{"formula": "wurtzite GaN", "sg": "P63mc", "case": "Sc on Ga's site next to Zn on Ga's site, charge 0, spin 1/2, about Cs symmetry, nucleus: Ga with 4 N at 1.93 to 1.96 Å, 1.95 Å from the atom with the most spin, mean of 2 alike", "xc": "HSE", "nuclear quadrupole coupling constant (NQCC) of gallium-69 [MHz]": 13.7, "asymmetry parameter of the electric-field-gradient (EFG) tensor": 0.40, "integrated spin magnetization in the atom's Voronoi volume [electrons]": -0.005, "net s-electron spin within the atom's projector augmented-wave sphere [electrons]": -0.005, "local p-channel spin population (PAW-sphere projection) [electrons]": -0.007, "d-orbital spin population in the atom's PAW sphere [electrons]": 0.008}